K2UO4 (potassium monouranate) in I4/mmm, interstitial U by r²SCAN with HSE06 band edges (remark: further charges may be stable) => number of unpaired electrons (q = +6) 0.00, number of unpaired electrons (q = +5) 1, number of unpaired electrons (q = +4) 2, number of unpaired electrons (q = +3) 3, number of unpaired electrons (q = +2) 2, number of unpaired electrons (q = 0) 6
ordered Bi2Se1.5S1.5 in Pmc2_1, antisite Se on the Bi sublattice, site 2b at 0.5 0.21 0.65 by r²SCAN+rVV10 with HSE06 band edges => transition level (1-/1+) above Ev 1.03 eV, transition level (1-/1+) below Ec 0.65 eV
ZrLu2O5 in Cmcm, O monovacancy, site 8f at 0 0.05 0.62 by r²SCAN with HSE06 band edges => double donor level (1+/2+) above Ev 3.09 eV, double donor level (1+/2+) below Ec 2.71 eV, donor level (0/1+) above Ev 4.11 eV, donor level (0/1+) below Ec 1.69 eV, acceptor level (1-/0) above Ev 5.23 eV, acceptor level (1-/0) below Ec 0.57 eV
ordered ZnTe0.25Se0.75 in P-43m, Al incorporated on the Zn sublattice by HSE06 => donor level (0/1+) above Ev 2.11 eV, donor level (0/1+) below Ec 0.02 eV
Al3O3N in R-3m, antisite O on the N sublattice, in the growth that favours it most by r²SCAN with HSE06 band edges => defect formation energy at the valence band maximum (q = +1) -3.63 eV
ordered Cd0.5Zn0.5Se in Pmn2_1, Al incorporated on the Zn sublattice by r²SCAN+rVV10 with HSE06 band edges => donor level (0/1+) above Ev 1.83 eV, donor level (0/1+) below Ec 0.02 eV
GeS2 (germanium disulphide) in P4_2/nmc, Al incorporated on the Ge sublattice by r²SCAN+rVV10 with HSE06 band edges (remark: further charges may be stable) => acceptor level (1-/0) above Ev 0.78 eV, acceptor level (1-/0) below Ec 1.48 eV
MgMoO4·H2O in P-1, Mo on Mg's site by r²SCAN with HSE06 band edges => triple donor level (2+/3+) above Ev 1.55 eV, triple donor level (2+/3+) below Ec 4.14 eV, double donor level (1+/2+) above Ev 2.53 eV, double donor level (1+/2+) below Ec 3.16 eV, donor level (0/1+) above Ev 4.60 eV, donor level (0/1+) below Ec 1.09 eV
SnHfO4 in Cmmm, self-localized electron by r2SCAN (remark: no self-trapped carrier was found) => polaron binding energy 0.00 eV
rutile germanium(IV) oxide, N_i diffusion, charge state +1 by RPA+ on HSE06's orbitals (remark: this method missed its lab check) => 3D migration barrier 0.89 eV
TaAgS3 in Cmcm, Ti incorporated on the Ta sublattice, in the growth that favours it most by r²SCAN with HSE06 band edges => ΔHf (EF = E_VBM + Eg/2) 0.71 eV
NiTa2Se7 in C2/m, single Ni ↔ Ta site swap, charge: 0 by r²SCAN+rVV10 => site-exchange energy for two neighboring atoms 1.44 eV
AgSnO5As in C2/c, Ag monovacancy, in equilibrium with the phases into which the crystal would decompose by r²SCAN with HSE06 band edges (remark: further charges may be stable) => ΔHf (EF = E_VBM + Eg/2) 0.85 eV
(011)-oriented Ga4Sr2Ba surface in Immm, top layer Sr, then Ga by r2SCAN => work function 2.78 eV
K8At5Br3 in R-3m, H interstitial by r²SCAN+rVV10 with HSE06 band edges => number of unpaired electrons (q = +1) 0.00, number of unpaired electrons (q = 0) 1, number of unpaired electrons (q = -1) 0.00
(Al0.9375Co0.0625)2O3 in R-3c, random solid solution by HSE06 => calculated E_gap 4.82 eV